Computed values

| crystal | system | method | remark | result |
|---|---|---|---|---|
| initially bare InP(110) surface at HBr coverage of 6.1 nm⁻² | 1.47 nm² cell | r²SCAN+rVV10 | a rebuilt layer, which a real surface needn't reach | mean net atomic charge (Bader) before modification, surface In that gains 1 added Br neighbours 0.88 e; post-modification mean Bader charge of surface In bound to 1 added Br 1.10 e; average initial length of the In–P back bonds left unbroken by the modification, for surface In atoms that bond to 1 added Br 2.522 Å; d<sub>bb</sub>(In–P), mean over intact back bonds, after modification, surface In bonded to 1 added Br 2.537 Å |
| initially clean Ru(0001) after adsorption of 4.0 Cl atoms per nm² | 0.76 nm² cell | r²SCAN+rVV10 | - | mean net atomic charge (Bader) before modification, surface Ru that gains 1 added Cl neighbours -0.06 e; post-modification mean Bader charge of surface Ru bound to 1 added Cl 0.10 e; mean Ru–Ru back-bond length before modification, for back bonds that stay intact, surface Ru bonded to 1 of the added Cl 2.656 Å; mean Ru–Ru back-bond length after modification, intact back bonds of surface Ru bonded to 1 added Cl 2.660 Å |
| surface obtained by adsorbing 2.7 HF per nm² on bare a-Al<sub>2</sub>O<sub>3</sub> | 1.11 nm² cell | r²SCAN+rVV10 | a rebuilt layer, which a real surface needn't reach; one patch of a glass that a learned potential made | mean net atomic charge (Bader) before modification, surface O that gains 1 added H neighbours -1.68 e; post-modification mean Bader charge of surface O bound to 1 added H -1.49 e; average initial length of the O–Al back bonds left unbroken by the modification, for surface O atoms that bond to 1 added H 1.703 Å; d<sub>bb</sub>(O–Al), mean over intact back bonds, after modification, surface O bonded to 1 added H 1.865 Å |
| rearranged form of bare monoclinic HfO2(001), after replacing 2.8 O per nm² by S | 1.05 nm² cell | r²SCAN+rVV10 | - | mean net atomic charge (Bader) before modification, surface Hf that gains 1 added S neighbours 2.65 e; post-modification mean Bader charge of surface Hf bound to 1 added S 2.57 e; average initial length of the Hf–O back bonds left unbroken by the modification, for surface Hf atoms that bond to 1 added S 2.098 Å; d<sub>bb</sub>(Hf–O), mean over intact back bonds, after modification, surface Hf bonded to 1 added S 2.134 Å |
| structurally rearranged fluorine-bearing amorphous SiO<sub>2</sub> that has adsorbed 5.5 HF molecules per square nanometer | 1.45 nm² cell | r²SCAN+rVV10 | a rebuilt layer, which a real surface needn't reach; one patch of a glass that a learned potential made | mean net atomic charge (Bader) before modification, surface O that gains 1 added H neighbours -1.68 e; post-modification mean Bader charge of surface O bound to 1 added H -1.50 e; average initial length of the O–Si back bonds left unbroken by the modification, for surface O atoms that bond to 1 added H 1.614 Å; d<sub>bb</sub>(O–Si), mean over intact back bonds, after modification, surface O bonded to 1 added H 1.593 Å |
| initially bare bixbyite In<sub>2</sub>O<sub>3</sub>(111) surface at an adsorbed HBr coverage of 5.1 nm⁻² | 1.78 nm² cell | r²SCAN+rVV10 | a rebuilt layer, which a real surface needn't reach | average Bader atomic charge before the modification, for lifted surface In bonded to 3 of the added Br 1.91 e; Bader charge after modification (mean), lifted surface In bonded to 3 added Br 1.56 e; ⟨d(In–O)⟩ before modification (unbroken back bonds, lifted surface In bound to 3 added Br) 2.146 Å; d<sub>avg</sub> of uncleaved indium–oxygen back bonds once the surface is modified (lifted surface In carrying 3 added Br) 2.083 Å |
| initially clean Ag(111) after adsorption of 20.8 Cl atoms per nm² | 0.86 nm² cell | r²SCAN+rVV10 | a rebuilt layer, which a real surface needn't reach | average Bader atomic charge before the modification, for lifted surface Ag bonded to 3 of the added Cl -0.02 e; Bader charge after modification (mean), lifted surface Ag bonded to 3 added Cl 0.45 e; initial (pre-modification) average length of the surviving Ag–Ag back bonds of a lifted surface Ag that gains 3 Cl from the added atoms 2.882 Å; post-modification mean bond distance of intact back bonds to Ag for lifted surface Ag coordinated by 3 added Cl 2.914 Å |
| initially clean Al(110) after adsorption of 4.4 Cl atoms per nm² | 0.90 nm² cell | r²SCAN+rVV10 | - | mean net atomic charge (Bader) before modification, surface Al that gains 1 added Cl neighbours -0.07 e; post-modification mean Bader charge of surface Al bound to 1 added Cl 0.64 e; mean Al–Al back-bond length before modification, for back bonds that stay intact, surface Al bonded to 1 of the added Cl 2.789 Å; mean Al–Al back-bond length after modification, intact back bonds of surface Al bonded to 1 added Cl 2.815 Å |
| surface obtained by adsorbing 6.0 HF per nm² on bare a-InGaZnO<sub>4</sub> | 1.16 nm² cell | r²SCAN+rVV10 | a rebuilt layer, which a real surface needn't reach; one patch of a glass that a learned potential made | mean net atomic charge (Bader) before modification, surface Zn that gains 1 added F neighbours 1.28 e; post-modification mean Bader charge of surface Zn bound to 1 added F 1.38 e; average initial length of the Zn–O back bonds left unbroken by the modification, for surface Zn atoms that bond to 1 added F 1.988 Å; d<sub>bb</sub>(Zn–O), mean over intact back bonds, after modification, surface Zn bonded to 1 added F 2.018 Å |
| initially bare monoclinic ZrO2(-111), after replacing 10.5 O per nm² by S | 1.33 nm² cell | r²SCAN+rVV10 | a rebuilt layer, which a real surface needn't reach | mean net atomic charge (Bader) before modification, surface Zr that gains 3 added S neighbours 2.65 e; post-modification mean Bader charge of surface Zr bound to 3 added S 2.45 e; average initial length of the Zr–O back bonds left unbroken by the modification, for surface Zr atoms that bond to 3 added S 2.189 Å; d<sub>bb</sub>(Zr–O), mean over intact back bonds, after modification, surface Zr bonded to 3 added S 2.122 Å |
| Cl-substituted hydroxylated MgO(111) (13.1 bridging OH/nm² before substitution, 13.1 OH/nm² replaced) | 0.92 nm² cell | r²SCAN+rVV10 | a rebuilt layer, which a real surface needn't reach | average Bader atomic charge before the modification, for lifted surface Mg bonded to 4 of the added Cl 1.75 e; Bader charge after modification (mean), lifted surface Mg bonded to 4 added Cl 1.73 e |
| single layer of MoS<sub>2</sub> in which 0.7 S per nm² have been exchanged for O | 1.40 nm² cell | r²SCAN+rVV10 | - | mean net atomic charge (Bader) before modification, surface Mo that gains 1 added O neighbours 1.33 e; post-modification mean Bader charge of surface Mo bound to 1 added O 1.46 e; average initial length of the Mo–S back bonds left unbroken by the modification, for surface Mo atoms that bond to 1 added O 2.404 Å; d<sub>bb</sub>(Mo–S), mean over intact back bonds, after modification, surface Mo bonded to 1 added O 2.403 Å |
| H-adsorbed wurtzite ZnO(10-10) (17.9 atoms/nm², initially bare) | 1.34 nm² cell | r²SCAN+rVV10 | a rebuilt layer, which a real surface needn't reach | average Bader atomic charge before the modification, for lifted surface Zn bonded to 2 of the added H 1.24 e; Bader charge after modification (mean), lifted surface Zn bonded to 2 added H 1.07 e; ⟨d(Zn–O)⟩ before modification (unbroken back bonds, lifted surface Zn bound to 2 added H) 1.912 Å; d<sub>avg</sub> of uncleaved zinc–oxygen back bonds once the surface is modified (lifted surface Zn carrying 2 added H) 1.953 Å |
| initially bare GaAs(110) surface at HF coverage of 6.7 nm⁻² | 1.35 nm² cell | r²SCAN+rVV10 | - | mean net atomic charge (Bader) before modification, surface As that gains 1 added H neighbours -0.63 e; post-modification mean Bader charge of surface As bound to 1 added H -0.29 e; average initial length of the As–Ga back bonds left unbroken by the modification, for surface As atoms that bond to 1 added H 2.435 Å; d<sub>bb</sub>(As–Ga), mean over intact back bonds, after modification, surface As bonded to 1 added H 2.435 Å |
| initially pristine α-MoO<sub>3</sub>(010) after substitution of 2 F for each of 5.4 O atoms per nm² | 1.29 nm² cell | r²SCAN+rVV10 | a rebuilt layer, which a real surface needn't reach; the slab may be too thin | mean net atomic charge (Bader) before modification, surface Mo that gains 1 added F neighbours 2.80 e; post-modification mean Bader charge of surface Mo bound to 1 added F 2.83 e; average initial length of the Mo–O back bonds left unbroken by the modification, for surface Mo atoms that bond to 1 added F 1.956 Å; d<sub>bb</sub>(Mo–O), mean over intact back bonds, after modification, surface Mo bonded to 1 added F 1.949 Å |
| initially clean Si(100)-p(2×2) with buckled dimers after adsorption of 6.8 HBr molecules per nm² | 1.18 nm² cell | r²SCAN+rVV10 | a rebuilt layer, which a real surface needn't reach | mean net atomic charge (Bader) before modification, surface Si that gains 1 added H neighbours -0.10 e; mean Si–Si back-bond length before modification, for back bonds that stay intact, surface Si bonded to 1 of the added H 2.367 Å; mean Si–Si back-bond length after modification, intact back bonds of surface Si bonded to 1 added H 2.353 Å |